First-principles data

Formula & Symmetry & Theory & Result \\
\hline
10^18.5 cm⁻³ Zn-doped GaSe from growth at 900 °C and anion share 0.85 & - & r2SCAN & log₁₀ of the valence-band hole concentration in cm⁻³ 17.67; log10 of the compensating charge density in cm⁻³ 15.06; log₁₀ of the solubility C$_{sol}$ in cm⁻³ 18.68; thermodynamic supersaturation -0.0718 eV \\
LuOsGe & Pnma & r2SCAN & formation energy -0.58 eV/atom \\
Na3BaAcO4 & Cm & r2SCAN & mean atomic volume 18.2 A^3/atom \\
gadolinium oxyselenide & P$\bar{3}$m1 & r2SCAN & net magnetization 0.00 μ_B/atom \\